Computed values

Th2Re2Si2C (C2/m), holes
functional: r²SCAN with spin–orbit coupling
remark: The undoped crystal's own electrons and holes change the coefficient by 10 μV/K or more up to 10²¹ per cm³ at 300 K, up to 10²¹ at 600 K and up to 10²¹ at 900 K, and the second set's often at heavier doping and lower temperature too. Those values, of which some even have their sign reversed, hang on the overlap, and on giving electrons and holes the same relaxation time. r2SCAN can close a real gap. HSE06 gives these bands no gap
S at carrier concentration 1e+18 cm⁻³ and T = 300 K: -9 uV/K
S at carrier concentration 1e+19 cm⁻³ and T = 300 K: -8 uV/K
S at carrier concentration 1e+20 cm⁻³ and T = 300 K: -5 uV/K
S at carrier concentration 1e+21 cm⁻³ and T = 300 K: 18 uV/K

α-MgCl<sub>2</sub>, hole carriers
functional: r²SCAN with spin–orbit coupling
S at carrier concentration 1e+18 cm⁻³ and T = 300 K: 621 uV/K
S at carrier concentration 1e+19 cm⁻³ and T = 300 K: 423 uV/K
S at carrier concentration 1e+20 cm⁻³ and T = 300 K: 230 uV/K
S at carrier concentration 1e+21 cm⁻³ and T = 300 K: 78 uV/K

ordered BeSe<sub>0.5</sub>S<sub>0.5</sub> (#122), hole carriers
functional: HSE06 with spin–orbit coupling
S at carrier concentration 1e+18 cm⁻³ and T = 300 K: 502 uV/K
S at carrier concentration 1e+19 cm⁻³ and T = 300 K: 310 uV/K
S at carrier concentration 1e+20 cm⁻³ and T = 300 K: 148 uV/K
S at carrier concentration 1e+21 cm⁻³ and T = 300 K: 53 uV/K

Ag2SiTe2Se (Cmc21), holes
functional: r²SCAN with spin–orbit coupling
remark: The undoped crystal's own electrons and holes change the coefficient by 10 μV/K or more up to 10¹⁸ per cm³ at 600 K and up to 10¹⁹ at 900 K, and the second set's often at heavier doping and lower temperature too. Those values hang on the gap, and on giving electrons and holes the same relaxation time. r2SCAN usually makes a gap too narrow. HSE06 gives these bands a gap of 1.03 eV
S at carrier concentration 1e+18 cm⁻³ and T = 300 K: 490 uV/K
S at carrier concentration 1e+19 cm⁻³ and T = 300 K: 297 uV/K
S at carrier concentration 1e+20 cm⁻³ and T = 300 K: 130 uV/K
S at carrier concentration 1e+21 cm⁻³ and T = 300 K: 46 uV/K

Hg<sub>2</sub>CdSe<sub>2</sub>S (#36), hole carriers
functional: r²SCAN with spin–orbit coupling
remark: The undoped crystal's own electrons and holes change the coefficient by 10 μV/K or more up to 10¹⁹ per cm³ at 300 K, up to 10¹⁹ at 600 K and up to 10²⁰ at 900 K, and the second set's often at heavier doping and lower temperature too. Those values, of which some even have their sign reversed, hang on the gap, and on giving electrons and holes the same relaxation time. r2SCAN usually makes a gap too narrow. HSE06 gives these bands a gap of 0.54 eV
S at carrier concentration 1e+18 cm⁻³ and T = 300 K: 3 uV/K
S at carrier concentration 1e+19 cm⁻³ and T = 300 K: 287 uV/K
S at carrier concentration 1e+20 cm⁻³ and T = 300 K: 143 uV/K
S at carrier concentration 1e+21 cm⁻³ and T = 300 K: 54 uV/K

Sr2AuAs (Fm-3m), holes
functional: HSE06 with spin–orbit coupling
S at carrier concentration 1e+18 cm⁻³ and T = 300 K: 448 uV/K
S at carrier concentration 1e+19 cm⁻³ and T = 300 K: 255 uV/K
S at carrier concentration 1e+20 cm⁻³ and T = 300 K: 99 uV/K
S at carrier concentration 1e+21 cm⁻³ and T = 300 K: 51 uV/K

CdCN3H6Br3 (C2/c), holes
functional: r²SCAN with spin–orbit coupling
S at carrier concentration 1e+18 cm⁻³ and T = 300 K: 717 uV/K
S at carrier concentration 1e+19 cm⁻³ and T = 300 K: 518 uV/K
S at carrier concentration 1e+20 cm⁻³ and T = 300 K: 320 uV/K
S at carrier concentration 1e+21 cm⁻³ and T = 300 K: 115 uV/K

β-CdUO<sub>4</sub>, conduction-band electrons
functional: HSE06 with spin–orbit coupling
S at carrier concentration 1e+18 cm⁻³ and T = 300 K: -791 uV/K
S at carrier concentration 1e+19 cm⁻³ and T = 300 K: -593 uV/K
S at carrier concentration 1e+20 cm⁻³ and T = 300 K: -396 uV/K
S at carrier concentration 1e+21 cm⁻³ and T = 300 K: -209 uV/K

TiCoAs (#62), hole carriers
functional: r²SCAN with spin–orbit coupling
remark: The undoped crystal's own electrons and holes change the coefficient by 10 μV/K or more up to 10²¹ per cm³ at 300 K, up to 10²¹ at 600 K and up to 10²¹ at 900 K, and the second set's often at heavier doping and lower temperature too. Those values, of which some even have their sign reversed, hang on the overlap, and on giving electrons and holes the same relaxation time. r2SCAN can close a real gap. HSE06 gives these bands no gap
S at carrier concentration 1e+18 cm⁻³ and T = 300 K: -4 uV/K
S at carrier concentration 1e+19 cm⁻³ and T = 300 K: -3 uV/K
S at carrier concentration 1e+20 cm⁻³ and T = 300 K: 6 uV/K
S at carrier concentration 1e+21 cm⁻³ and T = 300 K: 54 uV/K

CaGeF<sub>6</sub> (#225), hole carriers
functional: HSE06 with spin–orbit coupling
remark: The holes are so heavy that they may hop rather than move in bands, which the calculation assumes
S at carrier concentration 1e+18 cm⁻³ and T = 300 K: 839 uV/K
S at carrier concentration 1e+19 cm⁻³ and T = 300 K: 640 uV/K
S at carrier concentration 1e+20 cm⁻³ and T = 300 K: 442 uV/K
S at carrier concentration 1e+21 cm⁻³ and T = 300 K: 243 uV/K

Ba<sub>2</sub>NiPtO<sub>6</sub> (#164), hole carriers
functional: r²SCAN+U with spin–orbit coupling
remark: The undoped crystal's own electrons and holes change the coefficient by 10 μV/K or more up to 10¹⁹ per cm³ at 900 K, and the second set's often at heavier doping and lower temperature too. Those values, of which some even have their sign reversed, hang on the gap, and on giving electrons and holes the same relaxation time. HSE06 gives these bands a gap of 2.47 eV; The holes are so heavy that they may hop rather than move in bands, which the calculation assumes
S at carrier concentration 1e+18 cm⁻³ and T = 300 K: 764 uV/K
S at carrier concentration 1e+19 cm⁻³ and T = 300 K: 565 uV/K
S at carrier concentration 1e+20 cm⁻³ and T = 300 K: 369 uV/K
S at carrier concentration 1e+21 cm⁻³ and T = 300 K: 186 uV/K

Ba(OH)<sub>2</sub>·H<sub>2</sub>O (#26), conduction-band electrons
functional: HSE06 with spin–orbit coupling
S at carrier concentration 1e+18 cm⁻³ and T = 300 K: -405 uV/K
S at carrier concentration 1e+19 cm⁻³ and T = 300 K: -214 uV/K
S at carrier concentration 1e+20 cm⁻³ and T = 300 K: -69 uV/K